{"compound": "amorphous indium gallium zinc oxide with an atomic ratio of In:Ga:Zn = 2:3:1", "system": "Ga atom (bonded to 4 O; 3.96 Å from the defect) at an O vacancy holding one H (charge +1; as H on metal; the missing O was bonded to 1 In, 2 Ga and 1 Zn; nearest metals Ga at 1.8 Å, Zn at 2.2 Å, In at 2.4 Å, Ga at 3.1 Å and Zn at 3.5 Å)", "method": "LAK on r²SCAN geometries", "remark": "such values missed their lab check; a learned potential made the glass; includes a lasting rearrangement of the glass; the sign means little, as η is near 1", "quadrupole coupling C_Q of ⁷¹Ga [MHz]": 20.0}